Calculated properties

r2SCAN predicts that the (100) surface of SrMg2Ga2N4 (P4/m) has a surface energy of 1.41 J/m².

r2SCAN gives the (10-10) Sc₃Mo₂Si₃ surface (P6₃/mcm) a surface energy of 1.83 J/m².